1. first TS of aqueous HCl-mediated Ti-N bond cleavage in the oxidised Ti nitride surface model cluster TiF3-NH2, 3 further explicit waters, etchant at 1 mol/L, its parts already together, a path on which the metal first binds the new group; at this point: Ti-Cl forms and H transfer: ωB97M-V/SMD//B3LYP-D4 Wiberg bond order (WBO) of the titanium–nitrogen bond to the leaving group 0.38, q_IAO(central Ti) 1.61 e, charge of the departing N atom in the intrinsic atomic orbital basis -0.79 e, Wiberg bond order (WBO) of the forming titanium–chlorine bond 0.12
2. third intermediate in the aqueous cleavage of the Ti-N bond of Ti(OOH)(OH)2-NHTi(OH)3 (a cluster model of titanium nitride in peroxide) by H2O2 (keeping its O-O bond), 3 further explicit waters, etchant at 1 mol/L, a path on which the metal first binds the new group; at this point: with the bond whole and a new group other than water on the metal: ωB97M-V/SMD//B3LYP-D4 Wiberg bond order (WBO) of the titanium–nitrogen bond to the leaving group 0.47, q_IAO(central Ti) 1.40 e, charge of the departing N atom in the intrinsic atomic orbital basis -0.95 e